{"formula": "gallium(III) arsenide", "case": "Ta incorporated on the Ga sublattice (Ta_Ga), charge 0, spin 1, about Td symmetry, nucleus: As with 3 Ga at 2.46 Å and 1 Ta at 2.52 Å, 2.52 Å from the atom with the most spin, mean of 4 alike", "xc": "HSE", "quadrupole coupling eQVzz/h of ⁷⁵As [MHz]": -90.8, "field-gradient asymmetry η": 0.00, "net spin on the atom (in its Voronoi cell) [electrons]": 0.023, "net s spin on the atom (in its PAW sphere) [electrons]": -0.005, "net p spin on the atom (in its PAW sphere) [electrons]": -0.031, "net d spin on the atom (in its PAW sphere) [electrons]": 0.012}